First-principles data

## La<sub>2</sub>CuPuS<sub>5</sub> (Cmc2<sub>1</sub>, #36)
r²SCAN results
La 5d orbital occupancy per atom: 1.7
La 4f orbital occupancy per atom: 0.2
occupied La 4f band center relative to the Fermi level: -2.39 eV
Cu 3d orbital occupancy per atom: 9.7
occupied Cu 3d band center relative to the Fermi level: -2.31 eV
Pu 6d orbital occupancy per atom: 2.1

## C14H4O6 (P21/c)
r2SCAN+rVV10 results
C 2p orbital occupancy per atom: 2.5
DOS-weighted average of E − E<sub>VBM</sub> over occupied C 2p states: -5.12 eV
H 1s orbital occupancy per atom: 0.7
DOS-weighted average of E − E<sub>VBM</sub> over occupied H 1s states: -5.29 eV
O 2p orbital occupancy per atom: 4.5
DOS-weighted average of E − E<sub>VBM</sub> over occupied O 2p states: -3.56 eV

## Ba<sub>2</sub>Pd<sub>4</sub>SnAs<sub>3</sub> (P-4m2, #115)
r²SCAN results
Sn 5p orbital occupancy per atom: 2.7
occupied Sn 5p band center relative to the Fermi level: -2.95 eV
As 4s orbital occupancy per atom: 1.7
occupied As 4s band center relative to the Fermi level: -11.06 eV
As 4p orbital occupancy per atom: 3.9
occupied As 4p band center relative to the Fermi level: -3.22 eV

## Nb<sub>2</sub>MoRh (P4/mmm, #123)
r²SCAN results
Nb 4d orbital occupancy per atom: 4.1
occupied Nb 4d band center relative to the Fermi level: -2.85 eV
Mo 4d orbital occupancy per atom: 5.3
occupied Mo 4d band center relative to the Fermi level: -2.50 eV
Rh 4d orbital occupancy per atom: 8.2
occupied Rh 4d band center relative to the Fermi level: -3.37 eV

## CdRhPuO<sub>6</sub> (P-31c, #163)
r2SCAN+U results
Cd 4d orbital occupancy per atom: 9.9
DOS-weighted average of E − E<sub>VBM</sub> over occupied Cd 4d states: -7.14 eV
Rh 4d orbital occupancy per atom: 7.1
DOS-weighted average of E − E<sub>VBM</sub> over occupied Rh 4d states: -2.87 eV
Pu 6d orbital occupancy per atom: 1.6
DOS-weighted average of E − E<sub>VBM</sub> over occupied Pu 6d states: -4.72 eV

## Hf<sub>4</sub>ZrPd (P4/mmm, #123)
r²SCAN results
Hf 5d orbital occupancy per atom: 3.0
occupied Hf 5d band center relative to the Fermi level: -1.62 eV
Zr 4d orbital occupancy per atom: 3.1
occupied Zr 4d band center relative to the Fermi level: -1.35 eV
Pd 4d orbital occupancy per atom: 9.2
occupied Pd 4d band center relative to the Fermi level: -3.77 eV

## Hf<sub>2</sub>ZrNbO (P4/mmm, #123)
r²SCAN results
Hf 5d orbital occupancy per atom: 2.8
occupied Hf 5d band center relative to the Fermi level: -2.14 eV
Zr 4d orbital occupancy per atom: 2.9
occupied Zr 4d band center relative to the Fermi level: -1.99 eV
Nb 4d orbital occupancy per atom: 4.3
occupied Nb 4d band center relative to the Fermi level: -1.59 eV

## ordered CuIn<sub>0.5</sub>Ga<sub>1.5</sub> (P-4m2, #115)
r²SCAN results
Ga 4s orbital occupancy per atom: 1.2
occupied Ga 4s band center relative to the Fermi level: -6.27 eV
Ga 4p orbital occupancy per atom: 2.2
occupied Ga 4p band center relative to the Fermi level: -3.61 eV

## FeCo14Ge (P4/mmm)
r²SCAN results
Ge 4p orbital occupancy per atom: 3.3
occupied Ge 4p band center relative to the Fermi level: -5.02 eV

## Ba<sub>2</sub>In<sub>2</sub>O<sub>5</sub> (Pmm2, #25)
r²SCAN results
O 2p orbital occupancy per atom: 5.1
DOS-weighted average of E − E<sub>VBM</sub> over occupied O 2p states: -1.86 eV

## Tl<sub>2</sub>SrPuCl<sub>8</sub> (P-1, #2)
r2SCAN+U results
Cl 3p orbital occupancy per atom: 5.4
DOS-weighted average of E − E<sub>VBM</sub> over occupied Cl 3p states: -1.93 eV

## K<sub>2</sub>MgMo<sub>2</sub>O<sub>8</sub>·2H<sub>2</sub>O (P-1, #2)
r²SCAN results
H 1s orbital occupancy per atom: 0.3
DOS-weighted average of E − E<sub>VBM</sub> over occupied H 1s states: -6.35 eV

## Ba<sub>2</sub>ZnRuO<sub>6</sub> (Fm-3m, #225)
r²SCAN results
Ba 5p orbital occupancy per atom: 5.9
occupied Ba 5p band center relative to the Fermi level: -10.83 eV
Zn 3d orbital occupancy per atom: 9.9
occupied Zn 3d band center relative to the Fermi level: -5.20 eV
Ru 4d orbital occupancy per atom: 5.5
occupied Ru 4d band center relative to the Fermi level: -4.77 eV

## Ti<sub>4</sub>W<sub>2</sub>Si<sub>3</sub>C<sub>3</sub> (C2/c, #15)
r²SCAN results
Ti 3d orbital occupancy per atom: 2.9
occupied Ti 3d band center relative to the Fermi level: -2.95 eV
W 5d orbital occupancy per atom: 5.0
occupied W 5d band center relative to the Fermi level: -3.99 eV
Si 3p orbital occupancy per atom: 2.8
occupied Si 3p band center relative to the Fermi level: -3.95 eV

## IrSbBr<sub>6</sub> (C2, #5)
r2SCAN+rVV10 results
Ir 5d orbital occupancy per atom: 7.6
DOS-weighted average of E − E<sub>VBM</sub> over occupied Ir 5d states: -2.66 eV
Sb 5s orbital occupancy per atom: 2.0
DOS-weighted average of E − E<sub>VBM</sub> over occupied Sb 5s states: -8.39 eV
Sb 5p orbital occupancy per atom: 2.1
Br 4p orbital occupancy per atom: 5.2

## ZrTaNi<sub>6</sub> (P-6m2, #187)
r²SCAN results
Zr 4d orbital occupancy per atom: 3.3
occupied Zr 4d band center relative to the Fermi level: -3.36 eV
Ta 5d orbital occupancy per atom: 4.1
occupied Ta 5d band center relative to the Fermi level: -3.45 eV
Ni 3d orbital occupancy per atom: 8.8
occupied Ni 3d band center relative to the Fermi level: -2.37 eV

## LaIn<sub>2</sub>Ge (P4/mmm, #123)
r²SCAN results
La 5d orbital occupancy per atom: 2.4
occupied La 5d band center relative to the Fermi level: -2.49 eV
La 4f orbital occupancy per atom: 0.2
occupied La 4f band center relative to the Fermi level: -1.26 eV
In 5s orbital occupancy per atom: 1.2
occupied In 5s band center relative to the Fermi level: -5.22 eV

## Ti<sub>5</sub>RhGa<sub>6</sub> (Immm, #71)
r²SCAN results
Ga 4p orbital occupancy per atom: 2.4
occupied Ga 4p band center relative to the Fermi level: -3.49 eV

## Ra<sub>2</sub>UZrO<sub>6</sub> (Fm-3m, #225)
r2SCAN+U results
U 6d orbital occupancy per atom: 1.5
DOS-weighted average of E − E<sub>VBM</sub> over occupied U 6d states: -5.09 eV
U 5f orbital occupancy per atom: 2.8
DOS-weighted average of E − E<sub>VBM</sub> over occupied U 5f states: -1.46 eV
Zr 4d orbital occupancy per atom: 1.8
DOS-weighted average of E − E<sub>VBM</sub> over occupied Zr 4d states: -5.26 eV

## Ba<sub>2</sub>CrTaO<sub>6</sub> (Fm-3m, #225)
r2SCAN+U results
Ba 5p orbital occupancy per atom: 5.9
DOS-weighted average of E − E<sub>VBM</sub> over occupied Ba 5p states: -10.75 eV
Cr 3d orbital occupancy per atom: 4.1
DOS-weighted average of E − E<sub>VBM</sub> over occupied Cr 3d states: -2.29 eV
Ta 5d orbital occupancy per atom: 2.5
DOS-weighted average of E − E<sub>VBM</sub> over occupied Ta 5d states: -4.07 eV

## RbKGeTeSe<sub>2</sub> (C2/m, #12)
r2SCAN+rVV10 results
Rb 4p orbital occupancy per atom: 6.0
DOS-weighted average of E − E<sub>VBM</sub> over occupied Rb 4p states: -10.90 eV
K 3p orbital occupancy per atom: 6.0
DOS-weighted average of E − E<sub>VBM</sub> over occupied K 3p states: -13.88 eV
Ge 4s orbital occupancy per atom: 1.3
DOS-weighted average of E − E<sub>VBM</sub> over occupied Ge 4s states: -9.50 eV

## Rb<sub>3</sub>NdAc<sub>2</sub>O<sub>6</sub> (C2/m, #12)
r²SCAN results
Rb 4p orbital occupancy per atom: 5.9
DOS-weighted average of E − E<sub>VBM</sub> over occupied Rb 4p states: -10.18 eV
Nd 5d orbital occupancy per atom: 1.3
DOS-weighted average of E − E<sub>VBM</sub> over occupied Nd 5d states: -1.45 eV
Ac 6d orbital occupancy per atom: 1.2
DOS-weighted average of E − E<sub>VBM</sub> over occupied Ac 6d states: -1.45 eV

## YCo<sub>2</sub>Sb<sub>2</sub> (P4/nmm, #129)
r²SCAN results
Sb 5p orbital occupancy per atom: 3.6
occupied Sb 5p band center relative to the Fermi level: -4.10 eV

## BaLa<sub>14</sub>Y (Amm2, #38)
r²SCAN results
Ba 5p orbital occupancy per atom: 5.8
occupied Ba 5p band center relative to the Fermi level: -13.84 eV
La 5d orbital occupancy per atom: 2.3
occupied La 5d band center relative to the Fermi level: -0.94 eV
La 4f orbital occupancy per atom: 0.1
occupied La 4f band center relative to the Fermi level: -0.64 eV

## Ba<sub>3</sub>CaTa<sub>2</sub>O<sub>9</sub> (P-3m1, #164)
r²SCAN results
Ba 5p orbital occupancy per atom: 5.9
DOS-weighted average of E − E<sub>VBM</sub> over occupied Ba 5p states: -10.67 eV
Ta 5d orbital occupancy per atom: 2.4
DOS-weighted average of E − E<sub>VBM</sub> over occupied Ta 5d states: -3.21 eV
O 2p orbital occupancy per atom: 5.1
DOS-weighted average of E − E<sub>VBM</sub> over occupied O 2p states: -1.77 eV

## C<sub>18</sub>H<sub>21</sub>N (P-1, #2)
r2SCAN+rVV10 results
C 2p orbital occupancy per atom: 2.9
DOS-weighted average of E − E<sub>VBM</sub> over occupied C 2p states: -3.94 eV
H 1s orbital occupancy per atom: 0.7
DOS-weighted average of E − E<sub>VBM</sub> over occupied H 1s states: -4.42 eV
N 2p orbital occupancy per atom: 3.5
DOS-weighted average of E − E<sub>VBM</sub> over occupied N 2p states: -2.77 eV

## Fe<sub>2</sub>CoPt (P4/mmm, #123)
r²SCAN results
Fe 3d orbital occupancy per atom: 6.6
occupied Fe 3d band center relative to the Fermi level: -3.51 eV
Co 3d orbital occupancy per atom: 7.8
occupied Co 3d band center relative to the Fermi level: -2.91 eV
Pt 5d orbital occupancy per atom: 9.1
occupied Pt 5d band center relative to the Fermi level: -3.95 eV

## La<sub>2</sub>YNi<sub>2</sub>B<sub>2</sub>N<sub>3</sub> (I4/mmm, #139)
r²SCAN results
La 5d orbital occupancy per atom: 1.7
occupied La 5d band center relative to the Fermi level: -3.40 eV
La 4f orbital occupancy per atom: 0.2
occupied La 4f band center relative to the Fermi level: -2.78 eV
Y 4d orbital occupancy per atom: 1.4
occupied Y 4d band center relative to the Fermi level: -3.00 eV

## Au4Zn2In (R-3m)
r²SCAN results
Au 5d orbital occupancy per atom: 9.7
occupied Au 5d band center relative to the Fermi level: -4.79 eV
Zn 3d orbital occupancy per atom: 10
occupied Zn 3d band center relative to the Fermi level: -7.80 eV
In 5s orbital occupancy per atom: 1.4
occupied In 5s band center relative to the Fermi level: -6.04 eV

## La(OH)<sub>2</sub>I (P2<sub>1</sub>/m, #11)
r²SCAN results
H 1s orbital occupancy per atom: 0.3
DOS-weighted average of E − E<sub>VBM</sub> over occupied H 1s states: -6.51 eV
I 5p orbital occupancy per atom: 5.4
DOS-weighted average of E − E<sub>VBM</sub> over occupied I 5p states: -1.57 eV

## Ba<sub>2</sub>In<sub>7</sub>Sn (P-4m2, #115)
r²SCAN results
Sn 5s orbital occupancy per atom: 1.5
occupied Sn 5s band center relative to the Fermi level: -7.20 eV
Sn 5p orbital occupancy per atom: 2.7
occupied Sn 5p band center relative to the Fermi level: -2.98 eV

## AlSi<sub>2</sub>Te<sub>6</sub> (C2/c, #15)
r2SCAN+rVV10 results
Al 3p orbital occupancy per atom: 1.9
Si 3p orbital occupancy per atom: 2.5
Te 5s orbital occupancy per atom: 1.8
occupied Te 5s band center relative to the Fermi level: -10.76 eV
Te 5p orbital occupancy per atom: 4.2
occupied Te 5p band center relative to the Fermi level: -2.39 eV